{"formula": "MgTiTa2O8", "sg": "C2", "xc": "HSE06 hybrid DFT", "calculated widest gap near the Fermi level [eV]": 4.617, "calculated gap between filled and empty levels [eV]": 4.617}
{"formula": "Sc2NbSi2", "sg": "P4/mbm", "case": "Zr_{Nb} center, 1 in 6", "xc": "HISS", "density of states within about 0.4 eV of the Fermi level [states/eV per atom]": 0.511}
{"formula": "SrLaAgSTe2", "sg": "Cmcm", "case": "As_{Te} center, 1 in 12", "xc": "vdW-DF", "calculated gap between filled and empty levels [eV]": 0.000}
{"formula": "SrCaRhGa", "sg": "R3m", "xc": "HSE06 hybrid DFT", "calculated band gap [eV]": 0.00}
{"formula": "HfRu3C", "sg": "R-3m", "xc": "r2SCAN meta-GGA", "density of states within about 0.4 eV of the Fermi level [states/eV per atom]": 0.297}
{"formula": "Hf3Zr3CN3", "sg": "P1", "case": "neutral Hf vacancy (site 3 of 3), 30-atom cell", "xc": "r2SCAN meta-GGA", "density of states within about 0.4 eV of the Fermi level [states/eV per atom]": 0.435}
{"formula": "LaNi2Pt2Ga6", "sg": "Amm2", "xc": "HSE06 hybrid DFT", "formation energy [eV/atom]": -0.73}
{"formula": "tetragonal Mg2TiO4", "case": "As_{Mg} center (6-fold site), 1 in 8", "xc": "vdW-DF", "net spin moment of the cell [μB]": 1, "largest spin moment on one atom [μB]": 0.753}
{"formula": "Cu3AgHg2Si2S8", "sg": "P1", "xc": "PET-OMat-S (machine-learned potential)", "transverse speed of sound in a polycrystal [km/s]": 2.161, "elastic Debye temperature [K]": 264.1}
{"formula": "Nb2VAu", "sg": "P4/mmm", "xc": "HISS", "calculated band gap [eV]": 0.00}
{"formula": "Pd5Ni2", "sg": "I4/mmm", "xc": "MEAM (force field)", "volume [Å³/atom]": 13.7}
{"formula": "V3GaC", "sg": "Cmcm", "xc": "HSE06 hybrid DFT", "density of states within about 0.2 eV of the Fermi level [states/eV per atom]": 0.385}